Computed values

Crystal, Space group, Theory, Result
MnPdGe2, P2/m, r2SCAN meta-GGA, ΔHf -0.19 eV per atom
Mn₂Zn₃Sb₄, "Pm, No. 6", r²SCAN+rVV10, ρ_calc 6.48 g/cm³; decomposition energy ΔEd (compound minus competing phases) 58 meV atom⁻¹; cohesion energy 2.65 eV per atom; Fermi-level density of states 0.27 per eV per atom